First-principles data

* the reaction NH3* + F* → NH2* + HF* on Mo(110) precovered with 10.7 F per nm², 1.12 nm² cell: rev-vdW-DF2 (remark: not checked against measurements; the layer rearranges into a higher form than its reference, and a lower one may exist; an adsorbed state may be short-lived; the layer has a lower arrangement that the search missed) reaction energy relative to isolated adsorbed species, without coadsorbate interactions 0.71 eV
* reaction O2* → 2 O* on Ru(0001) precovered with 2.0 tmm per nm², 1.02 nm² cell, tmm: trimethylenemethane: r2SCAN+rVV10//rev-vdW-DF2 (remark: not checked against measurements; an adsorbed state may be short-lived; it may split as it lands) reaction energy relative to isolated adsorbed species, without coadsorbate interactions -3.82 eV
* α-cristobalite SiO$_{2}$(101) surface with 4.9 single silanol groups/nm², reaction O-WF5* + H → O-WF4* + HF (ligand's removal by a hydrogen atom; following O-H* + WF6 → O-WF5* + HF; the grafted W is bonded to one O of the surface), A$_{cell}$ = 1.63 nm²: HSE06-D3(BJ)//r2SCAN+rVV10 (remark: not checked against measurements) E(separated products) − E(separated reactants) -1.28 eV, overall reaction energy at the most favourable site found (isolated reactants → isolated products) -1.41 eV, E(adsorbed products before desorption) − E(separated reactants) -1.34 eV, desorption energy E$_{des}$ of the gaseous product 0.06 eV